Computed values

* CO2* → CO* + O* on Rh(111) at a CO precoverage of 9.9 nm⁻², 1.01 nm² cell: harmonic transition-state theory on rev-vdW-DF2 (remark: this method missed its lab check on clean surfaces' barriers; the barrier may be too high, as the path starts above the reactants' lowest state) log10 of the forward rate constant in s⁻¹ (200 °C) -2.7, log10 of the forward rate constant in s⁻¹ (300 °C) -0.3, log10 of the forward rate constant in s⁻¹ (400 °C) 1.4, log10 of the backward rate constant in s⁻¹ (300 °C, per site at unit coverages) 3.7, log10 of the reaction probability per collision from the gas (300 °C, if the layer doesn't block it) -13.0
* non-crystalline TiO2 with 4.1 surface OH groups per square nanometer, reaction O-[C3H9Si]* + Ru(EtCp)2 → O-Ru(EtCp)* + [C3H9Si]EtCp (Ru(EtCp)2 = bis(ethylcyclopentadienyl)ruthenium) at a full inhibitor layer of (dimethylamino)trimethylsilane (bound by SiMe3(NMe2) + H* → SiC3H9* + C2H7N; 3.4 per nm²), less one molecule per cell,, 1.46 nm² cell: optB88-vdW//r2SCAN+rVV10 (remark: not checked against measurements; one patch of a glass that a learned potential made) transition-state energy (relative to the separated reactants) 2.94 eV, activation barrier (from the adsorbed state) 4.15 eV, reaction energy (from the separated reactants to the adsorbed products) 1.90 eV, reaction energy (from the separated reactants to the separated products) 2.56 eV
* aqueous Si(OSiH3)F2-OSiH3 + HF reaction (Si–O cleavage, SiO2 cluster model), 1 further explicit water, etchant at 1 mol/L, associative path: ωB97M-V/C-PCM//B3LYP-D4 (remark: this method missed its lab check; the change with temperature is unreliable) log10 of the Eyring rate per bond in s⁻¹ (80 °C, 1 mol/L of etchant) 2.0
* monoclinic zirconium(IV) oxide (#14), H interstitial, in the lowest form on its migration path: DFT-r2SCAN (remark: a rival form or path lies close; not checked against measurements) relaxation volume (charge +1, Fermi level at the valence band top) -0.5 Å³, relaxation volume (charge +1, Fermi level at the conduction band bottom) -0.4 Å³
* gaseous In(OEt)⁻, doublet, anion of: ethoxoindium: ωB97X-D3(BJ) zero-point energy 1.862 eV
* a-InZnO (In:Zn = 1:5), Zn atom (neighbours O at 1.89, 1.94 and 1.97 Å; nearest metal Zn at 3.00 Å; 2.28 Å from the defect) at an O vacancy (charge +1; the missing O was bonded to 1 In and 3 Zn; nearest metals Zn at 2.0 Å, In at 2.0 Å, Zn at 2.3 Å, Zn at 2.4 Å and Zn at 3.6 Å): HSE06 on r2SCAN geometries (remark: not checked against measurements; a learned potential made the glass; the isotropic part lacks core polarization; this form is never the stable one in HSE06) isotropic ⁶⁷Zn hyperfine coupling 25.8 MHz, principal ⁶⁷Zn hyperfine value (smallest in size) 22.9 MHz, principal ⁶⁷Zn hyperfine value (middle in size) 23.6 MHz, principal ⁶⁷Zn hyperfine value (largest in size) 30.9 MHz
* gas-phase dissociation n-Si4H10 → Si2H5 + Si2H5, parent molecule: tetrasilane: r2SCAN-D4//ωB97X-D3(BJ) (remark: not checked against measurements) bond dissociation energy at 0 K 2.92 eV
* bare W(110), bis(ethylbenzene)molybdenum adsorbed on a full inhibitor layer of pyridine (bound by pyridine → C5H4N* + ½ H2; 4.7 per nm²), less one molecule per cell,, 1.48 nm² cell: transition-state theory on optB88-vdW//r2SCAN+rVV10 (remark: not checked against measurements; a structure isn't fully relaxed; with estimated vibrations) Arrhenius activation energy of molecular desorption (250 °C) 1.17 eV, log10 of the rate constant of molecular desorption in s⁻¹ (150 °C) 4.5, log10 of the rate constant of molecular desorption in s⁻¹ (250 °C) 7.2, log10 of the rate constant of molecular desorption in s⁻¹ (350 °C) 9.0